When the etch step *In + *PH2 + HBr(g) → *In-Br + PH3(g) (HBr turning PH2 into PH3; once the site has reacted with 2 HBr) on clean InP(110) (1.47 nm² cell) is calculated with r2SCAN+rVV10 (remark: not checked against measurements; a better way to the gas may need less; the reference surface relaxed to a lower form), the product desorption energy is 1.21 eV.
When Te-doped 2H-WS₂ (P63/mmc, 6.25% of S sites substituted, 2.3×10²¹ cm⁻³) (bulk layered crystal, periodic array of neutral dopants, at the undoped r2SCAN+rVV10 lattice, no spin-orbit coupling) is calculated with r2SCAN on r2SCAN+rVV10 geometries (remark: not checked against measurements), the dopant-induced VB edge shift (host-core reference) is 0.047 eV, the unfolded spectral weight of the valence band maximum is 96 %, the proportion of the VBM wavefunction residing on Te is 1.3 %, the shift of the conduction band minimum on doping, referenced to the host atomic cores is -0.063 eV, the unfolded weight at the conduction band edge Ec is 95 % and the fraction of the conduction band edge state on tellurium is 4.6 %.
We ran r2SCAN+rVV10//rev-vdW-DF2 on the reaction Mo((CH3)3CN)(N(CH3)2)2* → Mo(N(CH3)2)2* + (CH3)3CN* on Mo/Si-terminated tetragonal MoSi2(110) (remark: the same calculation in rev-vdW-DF2 missed its lab check) and found that its intrinsic activation energy of the surface step, from the adsorbed reactant is 1.30 eV.
When the nitrogen–vacancy complex (N(O)–V(O)) in monoclinic HfO₂ (on the O site with 3 Hf neighbours at a mean 2.08 Å and the O site with 3 Hf neighbours at a mean 2.08 Å, net spin 0 μB at charge +3 and 1 μB at charge +2, in a metastable form at charge +3) is calculated with HISS (remark: one charge is never the lowest (negative U)), the ΔQ in the one-dimensional configuration coordinate diagram (+3/+2) is 5.48 amu^½ Å and the largest atom displacement on changing charge state, +3/+2 is 0.71 Å.
We ran r2SCAN ΔSCF on a Ga atom (with a share of the trapped electrons; neighbours O at 1.87, 1.94 and 1.95 Å; nearest metal Ga at 2.46 Å; 1.35 Å from the defect) at an O vacancy (charge 0; the missing O was bonded to 3 Ga; nearest metals Ga at 1.4 Å, Ga at 1.7 Å, Ga at 2.0 Å, Ga at 3.3 Å and Ga at 3.7 Å) in amorphous indium gallium zinc oxide with an atomic ratio of In:Ga:Zn = 1:4:1 (remark: not checked against measurements; a learned potential made the glass; includes a lasting rearrangement of the glass) and found that its Ga 2p chemical shift in binding energy, referenced to the average of all Ga sites in the defect-free film is -0.10 eV.
We ran r2SCAN + T-matrix and Boltzmann transport on Mo on Si's site in diamond cubic Si (space group Fd-3m) (charge -1, 1 unpaired electron, no free-carrier scattering, 1e20 defects/cm³) (remark: this method missed its lab check on dopants that give free carriers; leaves out scattering by the defect's spin or reorientation; sensitive to a small gap between the defect's levels) and found that its phonon thermal conductivity at 200 K is 103 W/mK, its phonon thermal conductivity at 400 K is 57.7 W/mK and its phonon thermal conductivity at 600 K is 41.2 W/mK.
We ran r2SCAN+rVV10//rev-vdW-DF2 on HCO adsorbed on the MeCp-precovered Ir(211) surface (1.6 MeCp/nm²) (1.82 nm² cell) (remark: the same calculation in rev-vdW-DF2 missed its lab check on clean surfaces; the clean surface's cell may differ in width) and found that its ΔΔE_ads vs. clean surface (positive = weaker binding) is 0.00 eV.
We ran r2SCAN+rVV10 on Zn/Mo-codoped ZrO₂ in the antipolar Pbca phase, 6.25 cation% Zn and 6.25 cation% Mo (stress-free, one quasi-random Zr28Zn2Mo2O64 cell) (remark: not checked against measurements) and found that its relative energy with respect to the ferroelectric Pca2_1 phase is -4.2 meV per formula unit.
We ran hybrid DFT (HSE06) on V_O in a-In-Al-O (In:Al = 2:1) (mean over sites) (remark: a learned potential made the glass; probably too shallow; leaves out levels buried in the valence band, so may be too shallow; some of its traps are shallow in r2SCAN, and may ionise in a larger cell) and found that its occupied Kohn-Sham defect level with respect to the conduction band edge, charge 0 is -1.06 eV.
When oxygen interstitial (O_i) in a-In-Ga-Zn-O with In:Ga:Zn = 3:1:1 (at a site where it rests at charge 0 as a peroxide ion, with O bonded to Zn at 1.97 Å, Ga at 2.04 Å, and O bonded to In at 2.09 Å, In at 2.19 Å) is calculated with DFT (r2SCAN) (remark: a learned potential made the glass; not checked against measurements, and a related check on crystals missed; a single hole may be bound too weakly; one site in one model; includes a lasting rearrangement of the glass), the E_CBM - E(−1/0) is -0.07 eV, the E(−1/0) - E_VBM is 1.21 eV and the E(−2/−1) - E_VBM is 0.26 eV.
We ran LAK ΔSCF on r2SCAN geometries on an O atom (neighbours Zn at 1.83 Å (which has 3 O), Zn at 1.95 Å (5 O), Zn at 1.97 Å (4 O); 2.78 Å from the defect) at interstitial H (charge -1; as H on metal; nearest metals In at 1.8 Å, In at 2.7 Å, Zn at 2.8 Å, Zn at 2.9 Å and Zn at 3.5 Å) in amorphous indium gallium zinc oxide with an atomic ratio of In:Ga:Zn = 2:1:1 (remark: not checked against measurements; a learned potential made the glass; usually not the lowest form at this charge; without the cell's charged background, about 0.2 eV higher per unit of positive charge) and found that its O 1s chemical shift in binding energy, referenced to the average of all O sites in the defect-free film is -0.68 eV.
When the pre-reaction complex of the gas-phase ligand exchange Ti(CH₃)₂I₂ + Al(CH₃)₃ → Ti(CH₃)₃I + Al(CH₃)₂I (singlet) is calculated with PW6B95-D3(BJ)//ωB97X-D3(BJ) (remark: not checked against measurements), the H_rel (298 K, separated reactants as zero) is -31.1 kJ/mol.
When the band of the symmetric N-C stretch of CH3 bonded to N (3 modes per cell) at the reacting site after the step Ge-H* + Hf(NMe2)4 → Ge-Hf(NMe2)3* + HNMe2 on H-terminated Ge(100)-(2×1) (one H per dimer atom) (1.3 nm² cell) is calculated with r2SCAN+rVV10 (remark: the product may have lower forms), the minimum harmonic wavenumber among the band's modes is 953 cm-1, the harmonic vibrational frequency of the band's highest mode is 972 cm-1, the harmonic vibrational frequency for an electric field normal to the surface is 965 cm-1 and the harmonic vibrational frequency (E ∥ surface) is 958 cm-1.
When an O atom (bonded to 3 Ga; 2.96 Å from the defect) at interstitial H (charge -1; as a hydroxyl; nearest metals Ga at 2.4 Å, Ga at 2.4 Å, Ga at 2.6 Å, Ga at 2.9 Å and Ga at 3.0 Å) in amorphous Ga-Zn oxide (Ga:Zn = 2:1) is calculated with DFT (r2SCAN) (remark: not checked against measurements; a learned potential made the glass; metals trap two of the electrons; includes a lasting rearrangement of the glass; without the cell's charged background, about 0.2 eV higher per unit of positive charge; with the core hole its sign may differ), the initial-state ΔBE(O 1s) vs. the O mean in the defect-free film is -0.37 eV and the defect-induced initial-state shift in the O 1s binding energy of the same atom is -1.03 eV.
We ran HSE06 ΔSCF on r2SCAN+rVV10 geometries on a Cl atom (bonded to Hf; accepting an H bond from O; one of 2 alike) of intact adsorbed HfCl4 on (0001) face of alpha-phase Al₂O₃, hydroxylated to 5.1 terminally bound and 5.1 bridge-bonded OH per nm² (coverage 0.73 per nm²) (remark: its lab check passed, but had no case like this; a bond of the surface opens) and found that its EB(Cl 2p3/2) (adsorbate-free surface E_vac = 0, calibrated to one experimental line) is 204.89 eV.
We ran PBE0-D3(BJ)/SMD//B3LYP-D4 on hydrolytic Si–O bond scission of Si(OH)₂F-OH by H₃O⁺ in aqueous acid (3 further explicit waters, etchant at 1 mol/L, associative path) (remark: this method missed its lab check; the change with temperature is unreliable; probably too high, as the hydronium must stay beside the bond) and found that its decadic logarithm of the Eyring–Polanyi rate per bond in s⁻¹ at 80 °C with etchant at 1 mol dm⁻³ is 1.6 and its decadic logarithm of the Eyring–Polanyi rate per bond in s⁻¹ at 160 °C with etchant at 1 mol dm⁻³ is 1.7.
We ran LAK on r2SCAN geometries on a Zn atom (bonded to 4 O at 1.96 to 2.03 Å) in amorphous In-Ga-Zn oxide (In:Ga:Zn = 1:1:2) (defect-free, quenched sample 7) (remark: such values missed their lab check; a learned potential made the glass) and found that its nuclear quadrupole coupling constant C_Q of ⁶⁷Zn is 15.2 MHz.
We ran r2SCAN+rVV10//rev-vdW-DF2 on SiH₂I adsorbed on the Si-terminated NbSi₂(101̄2) surface pre-covered by 5.2 I nm⁻² (1.53 nm² cell) (remark: the same calculation in rev-vdW-DF2 missed its lab check on clean surfaces; the surface itself rearranges; an adsorbed state may be short-lived; a bond is so stretched that an adsorbate may be little more than its pieces; the clean surface was searched harder than the layer) and found that its ΔΔE_ads vs. clean surface (positive = weaker binding) is 0.60 eV.
We ran DFT (r2SCAN) on an O atom (neighbours Zn at 1.93 Å (which has 5 O), In at 2.09 Å (5 O), In at 2.12 Å (4 O), Zn at 2.36 Å (4 O); 4.39 Å from the defect) at an O vacancy holding one H (charge 0; as H on metal; the missing O was bonded to 3 In; nearest metals In at 2.0 Å, In at 2.2 Å, In at 2.3 Å, Zn at 3.1 Å and In at 3.1 Å) in amorphous InGaZnO4 (remark: a learned potential made the glass; the structure isn't a minimum in HSE06; it may ionize in a larger cell; this form is never the stable one in HSE06) and found that its Ns↑ − Ns↓ in the atom's PAW sphere is 0.006 electrons and its α minus β p-electron population in the atom's PAW sphere is 0.050 electrons.
We ran hybrid DFT (HSE06) on the phosphorus–silicon complex (P(Si)–Si(Hf)) in HfSiO₄ (space group I4₁/amd) (charge 0, spin 1/2, about C1 symmetry, nucleus: O with 2 Si at 1.66 to 1.78 Å and 1 Hf at 2.36 Å, 1.78 Å from the atom with the most spin) and found that its smallest-magnitude principal value of the ¹⁷O hyperfine tensor is -90.5 MHz, its ¹⁷O principal hyperfine coupling constant (middle by magnitude) is -90.8 MHz, its largest-magnitude principal value of the ¹⁷O hyperfine tensor is -114 MHz and its core spin-polarisation contribution to A_iso(¹⁷O) is 4.58 MHz.
We ran r2SCAN+rVV10 on polar orthorhombic (Pca21) HfO2 with N on 3.12% of the anion sites and compensating vacancies on 1.56% of the O sites ((111) film at 0% biaxial strain, Hf32O61N2 cell) and found that its Q_Bader(Hf), mean is 2.71 e.
We ran hybrid DFT (HSE06) on a near-interface H interstitial at SiO₂ on GaN(11̄00) (2.9 Å into the amorphous SiO2 from interface 2, bonded to 1 O at charge +1, bonded to 2 Ga at charge -1) (remark: one site in one model; one charge is only metastable; its depth differs with its charge; this method missed its lab check) and found that its ε(+1/0) − E_VBM, GaN is 4.93 eV, its thermodynamic transition level (+1/0), energy below the conduction band edge of GaN is -1.72 eV, its (+1/0) charge transition level above the VBM of amorphous SiO₂ is 6.11 eV, its (+1/0) charge transition level below the CBM of amorphous SiO₂ is 1.36 eV, its ε(+1/-1) − E_VBM, GaN is 3.66 eV and its thermodynamic transition level (+1/-1), energy below the conduction band edge of GaN is -0.45 eV.
When a lone Cl ad-atom directly on InAs(110), with no layer in between is calculated with transition-state theory on r2SCAN+rVV10 (remark: this method missed its lab check on barriers), the k_hop,2 per path, second-easiest direction (T = 25 °C) is 0.00042 s⁻¹, the k_hop,2 per path, second-easiest direction (T = 100 °C) is 0.66 s⁻¹, the k_hop,2 per path, second-easiest direction (T = 250 °C) is 2900 s⁻¹ and the k_hop,2 per path, second-easiest direction (T = 400 °C) is 300000 s⁻¹.
When aluminum in an interstitial position (Alᵢ) in cubic GaSb (charge +1, no free-carrier scattering, 1e20 defects/cm³) is calculated with r2SCAN + T-matrix and Boltzmann transport (remark: this method missed its lab check on dopants that give free carriers; the defect's scattering is probably a little low), the lattice thermal conductivity at 300 K with a boundary scattering length of 20 nm is 3.35 W/mK, the lattice thermal conductivity at 300 K with a boundary scattering length of 100 nm is 6.51 W/mK and the lattice thermal conductivity at 300 K with a boundary scattering length of 1000 nm is 12.8 W/mK.